Computed values

Task: estimate the r2SCAN result for Cu2MgSnTe4 in I-42m (temperature: 300, carriers: electrons, doping: 19).
Answer: effective polar optical phonon energy ħω_po 24 meV and longitudinal modulus M passed to AMSET 74 GPa

Q: What does phonons at Γ and the response to a field (r2SCAN+rVV10) give for arsenic trisulfide (As2S3) in Pnma?
A: The effective polar optical phonon energy ħω_po is 24 meV.